First-principles data

crystal  case  theory  remark  result
wurtzite-type Al₀.₆₇Sc₀.₃₃N substituted with beryllium on 18.8% of the cation sites and compensating nitrogen vacancies on 6.25% of the nitrogen sites  fully relaxed, single Al₂₃Sc₁₆Be₉N₄₅ SQS, single domain  HSE06 hybrid DFT  not checked against measurements  e33 2.72 C m⁻²; e31 -0.60 C m⁻²; e15 -0.07 C m⁻²; effective piezoelectric stress coefficient e31,f of a clamped film -2.48 C m⁻²
Σ5 (210)[001] symmetric tilt grain boundary in rutile TiO2  -  r2SCAN meta-GGA  not checked against measurements; may depend on the cell's size; a lower structure may exist  specific grain boundary energy 0.793 J m⁻²; boundary excess volume V_xs per unit area 0.22 Å
the gas-phase ion-pair formation e⁻ + GaMe(iPr) → GaMe⁺ + iPr⁻ + e⁻  -  B2GP-PLYP-D3(BJ)//ωB97X-D3(BJ)  not checked against measurements  thermodynamic threshold (T = 0 K) 9.14 eV
Si₅H₁₂ adsorbed on the clean Cu(111) surface  undissociated, 1.14 molecules/nm²  r²SCAN+rVV10  this method missed its lab check; partly dissociated, with a bond stretched by over 18%; at best metastable, as a reacted form is lower in r2SCAN+rVV10  E_slab+ads − E_slab − E_ads,free -2.85 eV